{"compound": "gas-phase reaction InMe(NH2)2 → InMe(NH2) + NH2", "method": "a collision-limit estimate on ωB97M(2)//PBE0-D3(BJ)", "remark": "not checked against measurements", "maximum possible log10 k∞ at 200 °C, k∞ in s⁻¹": -16.1, "maximum possible log10 k∞ at 300 °C, k∞ in s⁻¹": -10.1, "maximum possible log10 k∞ at 400 °C, k∞ in s⁻¹": -5.8}
{"compound": "an adlayer of atomic O on Ni-terminated δ-Ni2Si(100) (axes b < a < c)", "system": "1.05 nm² cell", "method": "r2SCAN+rVV10//rev-vdW-DF2", "remark": "not checked against measurements; may be too high, as it was run without spin", "adsorbate formation energy averaged over the layer, 1.0 nm⁻², with the chemical potential set by O₂(g) [eV]": -2.83, "adsorbate formation energy averaged over the layer, 3.8 nm⁻², with the chemical potential set by O₂(g) [eV]": -2.82, "adsorbate formation energy averaged over the layer, 5.7 nm⁻², with the chemical potential set by O₂(g) [eV]": -2.70}
{"compound": "gaseous CF3CO", "system": "name: trifluoroacetyl radical", "method": "ωB97X-D3(BJ)", "bond distance d(C–F) [Å]": 1.332, "internuclear separation R(C–C) [Å]": 1.568, "bond distance d(C–O) [Å]": 1.167}
{"compound": "C2H4 adsorbed on bare CoSi2(111), ending in a Si-Co-Si trilayer", "system": "coverage 0.91 per nm², intact", "method": "r2SCAN+rVV10", "remark": "not checked against measurements; distant slab atoms move, so it may depend on the cell's size", "binding energy to the surface (negative if bound) [eV]": -1.31}
{"compound": "amorphous InGaZnO4", "system": "Ga atom (bonded to 4 O at 1.81 to 1.91 Å), defect-free, quenched sample 8", "method": "LAK on r2SCAN geometries", "remark": "such values missed their lab check; a learned potential made the glass", "nuclear quadrupole coupling constant C_Q of ⁷¹Ga [MHz]": -19.4}
{"compound": "CH₂NH₂* ⟶ CH₂NH* + H* dissociation on the mixed Ru/Si-terminated (110) facet of RuSi (CsCl type)", "method": "rev-vdW-DF2", "stretched N-H bond length in the TS geometry (bond breaking) [Å]": 1.56, "transition-state imaginary-mode wavenumber with immobile slab atoms, sign dropped [1/cm]": 975, "net charge on the adsorbate at the saddle point (Bader partitioning) [e]": -0.73, "ΔZPE‡ (forward) [eV]": -0.25}
{"compound": "CHCHCHCHC* + O* → CCHCHCHC* + OH* step on the (111) surface of Ir", "method": "optB88-vdW//rev-vdW-DF2", "remark": "the same calculation in rev-vdW-DF2 missed its lab check; a much lower path may exist", "energy barrier measured from the isolated adsorbed reactants [eV]": 1.50}
{"compound": "free-standing rs-MgO(210) (bulk space group Fm-3m, thickness of 26 cation layers)", "system": "bare", "method": "r2SCAN+rVV10", "remark": "this method missed its lab check", "percent change in the distance between cation planes 1 and 2 with respect to the bulk (counting inward from each surface and averaging the two) [%]": 2.1, "percent change in the distance between cation planes 2 and 3 with respect to the bulk (counting inward from each surface and averaging the two) [%]": -21.9, "percent change in the distance between cation planes 3 and 4 with respect to the bulk (counting inward from each surface and averaging the two) [%]": 15.7, "percent change in the distance between cation planes 4 and 5 with respect to the bulk (counting inward from each surface and averaging the two) [%]": -2.9, "percent change in the distance between cation planes 5 and 6 with respect to the bulk (counting inward from each surface and averaging the two) [%]": -0.8, "percent change in the distance between cation planes 6 and 7 with respect to the bulk (counting inward from each surface and averaging the two) [%]": 0.7}
{"compound": "MoOCl adsorbate on the silicon-terminated (112) face of tetragonal-phase MoSi₂", "method": "r2SCAN+rVV10//rev-vdW-DF2", "remark": "the same calculation in rev-vdW-DF2 missed its lab check", "ΔE_ads (negative for stable adsorption) [eV]": -5.76, "formation energy relative to Mo(s), HCl(g), H₂O(g) and H₂(g) [eV]": -2.49}
{"compound": "zirconium(III) nitride", "space_group": "Fm3̄m", "system": "fluorine trapped by the nitrogen vacancy", "method": "r²SCAN", "remark": "not checked against measurements", "common logarithm of the vacancy content per matrix atom that puts half of the F in F–vacancy complexes at 100 °C": -40.4, "common logarithm of the vacancy content per matrix atom that puts half of the F in F–vacancy complexes at 400 °C": -22.8, "common logarithm of the vacancy content per matrix atom that puts half of the F in F–vacancy complexes at 800 °C": -14.7}
{"compound": "amorphous HfO2 with 6.7 F per nm²", "system": "ligand transfer F* + NbCl5 → Cl* + NbFCl4, which hands Cl to a top Hf atom (originally bonded to 5 F and 1 O), 1.19 nm² cell", "method": "HSE06-D3(BJ)//r2SCAN+rVV10", "remark": "r2SCAN+rVV10 missed its lab check on barriers; a higher saddle may lie on the way; a lower path may exist; one patch of a glass that a learned potential made; the barrier may be largely the molecule's release from another site; the ligand ends on another atom; the surface is metastable, as it has a lower form", "overall activation energy with desorption included, taken as the largest climb from any state to a later one [eV]": 1.66}
{"compound": "α-calcium difluoride", "system": "substitutional tungsten impurity at the calcium site, with the pure elements as reservoirs", "method": "rev-vdW-DF2 with HSE06 band edges", "remark": "not checked against measurements", "E_form (EF at midgap) [eV]": 7.25, "stable charge state q at midgap EF [e]": 2}
{"compound": "GaAs", "space_group": "F-43m", "system": "Te on As's site at the antiphase boundary on (110), after sliding sideways from the ideal structure, charge +1, relative to its site in the bulk", "method": "r2SCAN (VASP)", "remark": "not checked against measurements", "site energy ΔE with a coordination shell of 1 As and 3 Ga, 1.1 Å from the central plane of the planar defect [eV]": 0.177, "relative energy of the site adjacent to 4 gallium atoms at a distance of 3.0 Å from the middle of the fault [eV]": 0.005, "relative energy of the site adjacent to 4 gallium atoms at a distance of 5.0 Å from the middle of the fault [eV]": 0.002, "relative energy of the site adjacent to 4 gallium atoms at a distance of 7.0 Å from the middle of the fault [eV]": 0.021}
{"compound": "surface decomposition of SiClCH₃* to SiCH₃* + Cl* on the Si termination of TiSi₂(111) in the C54 phase", "method": "RPBE//rev-vdW-DF2", "transition-state energy relative to the adsorbed reactant [eV]": 0.43}
{"compound": "the gas-phase ion-pair formation e⁻ + SiCl3(NH2) → SiCl2(NH2)⁺ + Cl⁻ + e⁻", "method": "B2GP-PLYP-D3(BJ)//ωB97X-D3(BJ)", "remark": "not checked against measurements", "thermochemical onset at 0 K [eV]": 8.13}
{"compound": "one Ti adatom on unsupported monolayer graphene bearing a divacancy in the 555-777 configuration", "method": "RPBE on r2SCAN+rVV10 geometries", "remark": "not checked against measurements; assumes that the spin changes freely", "through-sheet diffusion barrier from where the atom lands [eV]": 3.96}
{"compound": "a-In–Ga–Zn–O with cation ratio In:Ga:Zn = 3:2:1", "system": "O atom (bonded to 1 In and 2 Ga; 3.78 Å from the defect) at interstitial H (charge +1; as a hydroxyl; nearest metals In at 2.6 Å, Ga at 2.6 Å, In at 2.8 Å, In at 3.1 Å and In at 3.1 Å)", "method": "LAK on r2SCAN geometries", "remark": "such values missed their lab check; a learned potential made the glass; includes a lasting rearrangement of the glass; the sign means little, as η is near 1", "¹⁷O quadrupole coupling constant (C_Q) [MHz]": -4.30}
{"compound": "zinc monoxide", "system": "substitutional magnesium impurity at the zinc site adjacent to a zinc monovacancy, in the lowest form on its migration path", "method": "HSE06", "remark": "a rival form or path lies close; not checked against measurements", "ΔV_rel (q = -2, EF = EV) [Å3]": 2.0, "V_rel (q = -2, EF = CBM) [Å3]": -3.2}
{"compound": "O-site vacancy in amorphous quaternary In–Ga–Zn–O, In:Ga:Zn = 1:1:2", "system": "mean over 3 sites with 1 Ga + 2 Zn around the O site", "method": "HSE06", "remark": "a learned potential made the glass; not checked against measurements", "Em,min for one vacancy hop, q = +2 [eV]": 0.84}
{"compound": "NbRuP", "space_group": "Pnma", "system": "r2SCAN structure, axes b < a < c", "method": "HSE06 + Boltzmann transport with a constant relaxation time", "remark": "the same calculation in r2SCAN missed its lab check on Hall coefficients for a constant mean free path; so anisotropic that a polycrystal's value can lie far from the mean", "ordinary RH at 295 K (H ∥ a, low-field limit, negative if electron-like) [×10⁻¹⁰ m³/C]": -1.37, "ordinary Hall effect (OHE) coefficient in a weak b-axis magnetic field at 295 K (negative for electrons) [×10⁻¹⁰ m³/C]": -8.20, "low-field ordinary Hall coeff. (295 K, B ∥ c, n-type negative) [×10⁻¹⁰ m³/C]": -12.7, "direction-averaged initial slope dρ_H/dB of the ordinary Hall resistivity at 295 K (negative if electron-like) [×10⁻¹⁰ m³/C]": -7.43}
{"compound": "hcp Ru (101̄4)[12̄10] symmetric tilt grain boundary", "method": "r²SCAN", "remark": "not checked against measurements", "separation work [J/m2]": 4.66}
{"compound": "germanium", "space_group": "Fd3̄m", "system": "interstitial helium at an extrinsic stacking fault (ESF) on the (111) plane, charge 0, relative to its lowest site in the bulk", "method": "HSE06 on r2SCAN geometries (VASP)", "remark": "not checked against measurements", "relative energy of the site adjacent to 4 germanium atoms at a distance of 0.4 Å from the middle of the fault [eV]": -0.007, "relative energy of the site adjacent to 6 germanium atoms at a distance of 3.3 Å from the middle of the fault [eV]": -0.273}
{"compound": "gas-phase dissociative ionization e⁻ + InMe3(thf) → InMe2(thf)⁺ + CH3 + 2 e⁻", "system": "thf: tetrahydrofuran", "method": "ωB97M-V//ωB97X-D3(BJ)", "remark": "not checked against measurements", "thermochemical onset at 0 K [eV]": 7.69}
{"compound": "the gas-phase ion-pair formation e⁻ + GeH3(OH) → GeH2(OH)⁺ + H⁻ + e⁻", "method": "ωB97M-V//ωB97X-D3(BJ)", "remark": "not checked against measurements", "thermochemical onset at 0 K [eV]": 10.19}